pristine Ru(0001), (cyclopentadienyl)tris(dimethylamido)hafnium adsorbed on a full inhibitor layer of aniline (bound by aniline → C6H6N* + ½ H2; 1.9 per nm²), less one molecule per cell,, slab cell with a surface area of 1.57 nm² by transition-state theory on r2SCAN+rVV10 (remark: not checked against measurements; with estimated vibrations) → Arrhenius activation energy of molecular desorption (250 °C) 2.67 eV, log10 of the prefactor of molecular desorption in s⁻¹ (250 °C) 23.9, log10 of the rate constant of molecular desorption in s⁻¹ (150 °C) -8.0, log10 of the rate constant of molecular desorption in s⁻¹ (250 °C) -1.9, log10 of the rate constant of molecular desorption in s⁻¹ (350 °C) 2.2